Simulation summary

crystal	space group	system	method	result	measured
Na<sub>2</sub>MgGeO<sub>4</sub>	I-4	-	r2SCAN	E<sub>form</sub> -2.20 eV per atom	-
Hg<sub>3</sub>ZrSe<sub>2</sub>Cl<sub>6</sub>	P2<sub>1</sub>/c	-	an independent-particle absorption spectrum (r²SCAN+rVV10, shifted to HSE06's gap)	refractive-index anisotropy at 589 nm 0.129; refractive index at 589 nm 2.30; theoretical absorption onset relative to the band gap 0.24 eV	-
Bi<sub>4</sub>Re<sub>2</sub>O<sub>13</sub>	P2<sub>1</sub>	-	r2SCAN	ion-clamped dielectric constant 4.34	-
Pb<sub>4</sub>ZnO<sub>5</sub>	I-4	-	r2SCAN	E<sub>form</sub> -1.10 eV per atom	-
MgZn<sub>2</sub>As<sub>2</sub>	P-3m1	-	r²SCAN+rVV10	conduction-band density of states effective mass 0.69 m₀; effective electron mass m<sub>n</sub>* in the direction of lowest mass 0.18 m₀; electron effective mass in the heaviest direction 0.20 m₀; interband spacing to the next-higher band at the electron band edge 1.44 eV; hole density-of-states effective mass 1.40 m₀; hole effective mass in the lightest direction 0.65 m₀	-
tin antimonide	R3m	-	r²SCAN+rVV10	spectral width of the hyperbolic region 0.00 eV; C* 0.00; perceptual lightness L* 95; a* 0.00; color coordinate b* 0.00; minimum principal-axis plasma energy ħω_p,min 6.82 eV	-
calcium bromide	Pbcn	-	r²SCAN+rVV10	E<sub>form</sub> -2.29 eV per atom	CaBr2 (Pnnm): formation enthalpy = -683.2 kJ/mol (single crystal, 298.15 K, solution calorimetry)
NaIr<sub>2</sub>As<sub>2</sub>	I4/mmm	-	r²SCAN+rVV10	mass density 9.54 g/cm^3; crystal binding energy relative to isolated atoms 4.88 eV per atom; density of states at the Fermi level 0.259 per eV per atom	-
CsGa(SeO<sub>3</sub>)<sub>2</sub>	R-3m	temperature: 300	Boltzmann equation in PET-MAD, on a structure that the potential relaxed and DFT didn't	MLIP-BTE ⟨κ<sub>lat</sub>⟩ at 300 K 2.80 W/(m K); MLIP-BTE lattice thermal conductivity κ<sub>L</sub> in the best-conducting direction at 300 K 3.73 W/(m K); smallest principal value of the MLIP-based BTE lattice thermal conductivity tensor at 300 K 0.95 W/(m K); ratio of κ<sub>L</sub> along the most conductive direction to that along the least conductive at 300 K (Boltzmann transport, ML interatomic potential) 3.92; mean phonon thermal conductivity κ<sub>ph</sub> at 300 K for isotopically pure material (Boltzmann transport, machine-learned force field) 2.83 W/(m K); average phonon linewidth as a percentage of frequency at 300 K from a BTE calculation with a machine learning potential (MLP) 3.1 %	-
KTl3F4	P4mm	-	vdW-DF-cx	theoretical bandgap 2.69 eV	-
scandium carbodiimide	C2/m	gap: own, wavelength: 589, thickness: 500	r²SCAN with independent particles and r²SCAN's gap	IPA optical dielectric constant 4.67	-
Na3AlF6	P-31c	-	r²SCAN+rVV10	mass density 2.77 g/cm^3; energy relative to competing phases 23 meV per atom; crystal binding energy relative to isolated atoms 4.66 eV per atom	Na3AlF6 (cryolite, monoclinic, P21/c): density = 2.9 g/cm³